First-principles data

| Compound | Symmetry | Case | Functional | Remark | Result |
|---|---|---|---|---|---|
| amorphous InGaZnO4 | - | O atom (bonded to 1 In, 1 Ga and 1 Zn; 2.43 Å from the defect) at an O vacancy (charge 0; the missing O was bonded to 2 In and 2 Zn; nearest metals In at 1.7 Å, Zn at 1.8 Å, In at 2.4 Å, Ga at 3.0 Å and Zn at 3.5 Å) | HSE06 on r2SCAN geometries | such values missed their lab check; a learned potential made the glass; includes a lasting rearrangement of the glass | nuclear quadrupole coupling constant C_Q of ¹⁷O 5.22 MHz |
| Ga-Zn-O in the amorphous phase (Ga:Zn at. ratio 1:5) | - | Zn atom (with a share of the trapped electrons; neighbours O at 1.93 and 1.98 Å; nearest metal Zn at 2.53 Å; 1.45 Å from the defect) at an O vacancy (charge 0; the missing O was bonded to 4 Zn; nearest metals Zn at 1.5 Å, Zn at 1.7 Å, Zn at 2.0 Å, Zn at 2.1 Å and Zn at 2.8 Å) | DFT (r2SCAN) | a learned potential made the glass | change in atomic-sphere s occupancy Δns (same atom, with the defect minus without) 0.09 |
| aluminum arsenide | - | Sn-for-Al substitution (SnAl), 1×10²⁰ cm⁻³ of defects in the +1 charge state, neglecting phonon-carrier scattering | r2SCAN + T-matrix and Boltzmann transport | this method missed its lab check on dopants that give free carriers; the defect's scattering is probably a little low | mode-averaged phonon-defect scattering rate at ν = 0.5 THz 0.026 ns⁻¹; mode-averaged phonon-defect scattering rate at ν = 1 THz 0.61 ns⁻¹; mode-averaged phonon-defect scattering rate at ν = 1.5 THz 6.5 ns⁻¹; mode-averaged phonon-defect scattering rate at ν = 2 THz 81 ns⁻¹; mode-averaged phonon-defect scattering rate at ν = 3 THz 54 ns⁻¹; mode-averaged phonon-defect scattering rate at ν = 4 THz 34 ns⁻¹ |
| LiPd | P6̄m2 | crystal structure from r2SCAN | r2SCAN + Boltzmann transport with a constant mean free path | this method missed its lab check; so anisotropic that a polycrystal's value can lie far from the mean | normal Hall coefficient at 295 K (low field along a, negative for n-type conduction) -2.33 ×10⁻¹⁰ m³/C; normal Hall coefficient at 295 K in a weak magnetic field parallel to c (negative for n-type conduction) -0.565 ×10⁻¹⁰ m³/C; ordinary Hall effect (OHE) coefficient averaged over orientations at 295 K (weak field, negative for electrons) -1.74 ×10⁻¹⁰ m³/C |
| 2H-WSe2 | P63/mmc | interstitial Li | HSE06 + a hydrogenic model with r2SCAN's band mass | a lower state may be missing; this method missed its lab check | (+1/0) thermodynamic transition level above the valence band edge 1.46 eV; (+1/0) thermodynamic transition level below the conduction band edge 0.06 eV |
| clean RuAl(110) surface | - | surface Al atom (bonded to 6 Ru and 3 Al, and to S of the adsorbate; 0.2 Å below the adsorbate-free surface's top heavy atom) beside intact adsorbed thiophene, areal coverage of 1.00 per square nanometer | r2SCAN ΔSCF on r2SCAN+rVV10 geometries | its lab check passed, but had no case like this; at best metastable, as a reacted form is lower | Al 2p3/2 binding energy shift relative to the substrate peak 0.66 eV; Al 2p3/2 XPS shift due to initial-state effects, measured from the substrate's own peak 0.76 eV; screening component of the substrate-referenced aluminum 2p3/2 binding-energy shift -0.10 eV |
| otherwise clean silicon (001)-(2×1) surface whose top atomic layer is germanium | - | reaction SiH2Cl* → SiHCl* + H* (decomposition of an adsorbed fragment; the group's H moves to a surface Ge atom that is three or more bonds from its site, and its Si atom bonds to a surface Ge atom that is three or more bonds from its site) at the two atoms of one dimer (Ge-SiH2Cl and Ge-Cl), surface cell area 2.36 nm² | rev-vdW-DF2//r2SCAN+rVV10 | r2SCAN+rVV10 missed its lab check on barriers; a lower path may exist; a state with two lone dangling bonds may have a lower, spin-polarized form | activation barrier 2.03 eV |
| zinc sulfide | F4̄3m | intrinsic SF on (111), 2% in-plane biaxial tension (strain) | HSE06 on r2SCAN geometries | not checked against measurements | fault energy per unit area 7.4 mJ/m² |
| perovskite-phase SrTiO₃ with Nb occupying 1 of the Ti sites and N occupying 1 of the O sites in 8 formula units | - | lowest-energy config. found, stress = 0, SG P1, pseudocubic a ≤ b ≤ c | DFT-LDA | not checked against measurements | a 3.851 angstrom; b lattice parameter 3.851 angstrom; unit-cell edge length c 3.917 angstrom; volume per f.u. 58.09 Å^3; average bond angle at the anions bridging octahedra 168.9 degrees; greatest deviation of any interaxial angle from 90° 0.1 degrees |
| silicon | - | substitutional Al dopant adjacent to an interstitial Fe atom (Al_Si–Feᵢ), charge +1, spin 2, about Cs symmetry, nucleus: Fe with 1 Al at 2.45 Å and 9 Si at 2.47 to 2.90 Å, part of the defect and with the most spin | hybrid DFT (HSE06) | transition-metal guests' couplings missed their lab check; the orbital term is left out, and may be large | ⁵⁷Fe isotropic HFC constant -13.0 MHz; anisotropic ⁵⁷Fe hyperfine coupling constant b (A∥ = a + 2b) -3.36 MHz |
| P-for-Si substitution at the Σ11 (113)[11̄0] symmetric tilt grain boundary in cubic fluorite-type NiSi₂ | - | one solute per 0.72 nm² of boundary area | RPBE | not checked against measurements | impurity segregation energy at the most favourable site with respect to a substitutional lattice site in bulk NiSi₂ (negative = exothermic) -0.55 eV |
| gas-phase dissociative ionization e⁻ + TaEtCl3 → TaEtCl2⁺ (rearranged) + Cl + 2 e⁻ | - | - | r2SCAN-D4//ωB97X-D3(BJ) | not checked against measurements | thermochemical reaction threshold ΔE(0 K) 11.28 eV |
| amorphous multicomponent oxide with In, Ga and Zn cations in a mole ratio of 2:1:1 | - | In atom (bonded to 4 O; to 5 O without the defect; 2.70 Å from the defect) at an O vacancy (charge +2; the missing O was bonded to 2 In, 1 Ga and 1 Zn; nearest metals In at 2.1 Å, Zn at 2.4 Å, Ga at 2.4 Å, In at 2.7 Å and In at 3.5 Å) | HSE06 on r2SCAN geometries | such values missed their lab check, which had only other elements; a learned potential made the glass; the structure isn't a minimum in HSE06 | ¹¹⁵In quadrupolar coupling constant C_Q 302 MHz |
| monoclinic HfO2 | P21/c | La on Hf's site next to a vacancy of O, on the O site with 3 Hf neighbours at a mean 2.08 Å, net spin 0 μB at charge -1 and 1 μB at charge -2 | HISS | this method missed its lab check | (-1/-2) thermodynamic transition level above the valence band edge 6.25 eV; (-1/-2) thermodynamic transition level below the conduction band edge 0.32 eV |
| the gas-phase dissociation InH(OtBu) → InH + OtBu | - | - | B2GP-PLYP-D3(BJ)//ωB97X-D3(BJ) | not checked against measurements | bond dissociation energy D_0 2.00 eV |
| amorphous silicon oxycarbide with 9% C and no H (modelled as Si42C10O64) | - | one CO2 molecule, at one cell's bottleneck, in a ring of 7 Si and 7 O atoms, centred 2.27 Å from the nearest atom of the undisturbed glass, closest contact C to O 2.43 Å, at the transition state | r2SCAN+rVV10 | the glass is a bond-switching model; for the intact gas, which may also react with the glass | harmonic vibrational frequency of the guest's 7th highest mode with the glass atoms frozen 180 cm-1; harmonic vibrational frequency of the guest's 8th highest mode with the glass atoms frozen 170 cm-1 |